Q: What does r²SCAN+rVV10 give for a P-3m1 hexagonal La2O3 (10-10) film, free-standing, 4 cation layers (Miller indices referred to a 3.9 × 3.9 × 6.1 Å cell, 2×1 surface cell, 5 H2O adsorbed per 48 Å² cell on each surface) (remark: not checked against measurements)?
A: The average bond length of 4-fold coordinated surface O is 2.36 Å, the mean Bader charge of 4-coordinate oxygen at the surface is -1.34 e, the average M–OH bond length for surface OH coordinated to 2 cations is 2.53 Å, the average net charge from Bader analysis of surface OH attached to 2 metal centers is -0.75 e, the average M–OH bond length for surface OH coordinated to 4 cations is 2.74 Å and the average net charge from Bader analysis of surface OH attached to 4 metal centers is -0.75 e.